DFT results

formula; space group; theory; result
F8Na2PuSr; I-4m2; DFT (r2SCAN); "magnitude of the Pu spin magnetic moment with spin-orbit coupling 3.44 μB; net spin moment μS from a spin-orbit calculation 3.85 μB per formula unit"
CeS4Sn2; Cmcm; DFT (r2SCAN); magnitude of the Ce spin magnetic moment with spin-orbit coupling 0.84 μB
GaNi2Pt5; Pbam; DFT (r2SCAN); magnitude of the Ni spin magnetic moment with spin-orbit coupling 0.95 μB
Co2Cs2I17La10; C2/m; r2SCAN+rVV10; magnitude of the Co spin magnetic moment with spin-orbit coupling 0.26 μB
CoIrCuGe; F-43m; DFT (r2SCAN); magnitude of the Co spin magnetic moment with spin-orbit coupling 1.45 μB
Cr5IrV6; Immm; DFT (r2SCAN); "magnitude of the V spin magnetic moment with spin-orbit coupling 1.01 μB; magnitude of the Ir spin magnetic moment with spin-orbit coupling 0.24 μB; net spin moment μS from a spin-orbit calculation 1.99 μB per formula unit"
IrMn2Te6; P-31m; r2SCAN+rVV10; magnitude of the Mn spin magnetic moment with spin-orbit coupling 3.65 μB
Cl6GeMnTl2; R-3; r2SCAN+U+rVV10; magnitude of the Mn spin magnetic moment with spin-orbit coupling 4.44 μB
CoNi9Sb2; P4/mmm; DFT (r2SCAN); "magnitude of the Co spin magnetic moment with spin-orbit coupling 2.12 μB; net spin moment μS from a spin-orbit calculation 3.97 μB per formula unit"
HfO3Pu; Pnma; DFT (r2SCAN); magnitude of the Pu spin magnetic moment with spin-orbit coupling 4.74 μB
Fe2Ge2Th; I4/mmm; DFT (r2SCAN); magnitude of the Fe spin magnetic moment with spin-orbit coupling 2.60 μB
CrIn2O8Pu; Cmmm; r2SCAN+U; "magnitude of the Cr spin magnetic moment with spin-orbit coupling 1.73 μB; magnitude of the Pu spin magnetic moment with spin-orbit coupling 2.17 μB; net spin moment μS from a spin-orbit calculation 3.90 μB per formula unit"
Co2Pt7; Fmmm; DFT (r2SCAN); "magnitude of the Co spin magnetic moment with spin-orbit coupling 2.28 μB; magnitude of the Pt spin magnetic moment with spin-orbit coupling 0.24 μB; net spin moment μS from a spin-orbit calculation 5.99 μB per formula unit"
O4TaTi; P21/c; r2SCAN+U; magnitude of the Ti spin magnetic moment with spin-orbit coupling 0.69 μB
TaV2Sb; P42/mmc; DFT (r2SCAN); magnitude of the V spin magnetic moment with spin-orbit coupling 0.47 μB
Cl8LiPu2; C2/m; r2SCAN+rVV10; "magnitude of the Pu spin magnetic moment with spin-orbit coupling 4.12 μB; net spin moment μS from a spin-orbit calculation 8.69 μB per formula unit"
Fr3MnO4; Imm2; r2SCAN+U+rVV10; magnitude of the Mn spin magnetic moment with spin-orbit coupling 1.56 μB
Cr3RhTe8; R-3m; r2SCAN+rVV10; "magnitude of the Cr spin magnetic moment with spin-orbit coupling 2.92 μB; magnitude of the Te spin magnetic moment with spin-orbit coupling 0.14 μB; net spin moment μS from a spin-orbit calculation 7.61 μB per formula unit"
K4AgPu3S8; C2/m; r2SCAN+rVV10; "magnitude of the Pu spin magnetic moment with spin-orbit coupling 4.10 μB; net spin moment μS from a spin-orbit calculation 12.56 μB per formula unit"
Mn2Pd9Sb; P4/mmm; DFT (r2SCAN); "magnitude of the Mn spin magnetic moment with spin-orbit coupling 4.18 μB; net spin moment μS from a spin-orbit calculation 9.71 μB per formula unit"
KNpS3; Pm-3m; r2SCAN+rVV10; "magnitude of the Np spin magnetic moment with spin-orbit coupling 2.10 μB; magnitude of the S spin magnetic moment with spin-orbit coupling 0.13 μB; net spin moment μS from a spin-orbit calculation 1.86 μB per formula unit"
Al2Co2FeIrMn2; P-4m2; DFT (r2SCAN); "magnitude of the Mn spin magnetic moment with spin-orbit coupling 3.18 μB; magnitude of the Fe spin magnetic moment with spin-orbit coupling 1.87 μB; magnitude of the Co spin magnetic moment with spin-orbit coupling 1.36 μB; magnitude of the Ir spin magnetic moment with spin-orbit coupling 0.20 μB; net spin moment μS from a spin-orbit calculation 7.03 μB per formula unit"
AuInTi2; Pmmn; DFT (r2SCAN); magnitude of the Ti spin magnetic moment with spin-orbit coupling 1.11 μB
Br8Fe2MnTl; Cm; r2SCAN+U+rVV10; "magnitude of the Mn spin magnetic moment with spin-orbit coupling 4.46 μB; net spin moment μS from a spin-orbit calculation 3.99 μB per formula unit"